Na₂Mn₂AsSb in No. 99 / TPSS (remark: doubtful: it includes the strain energy of another functional's geometry) / energy of formation: -0.32 eV per atom
TiNbS₄ in No. 65 / DFT-PBEsol / energy of formation: -1.10 eV per atom